Al6CuLa (P4/mmm, #123) by r²SCAN => electrical resistivity due to phonon scattering at room temperature in the direction of highest conductivity (r²SCAN plus any spin-orbit coupling correction) 19.95 micro-ohm cm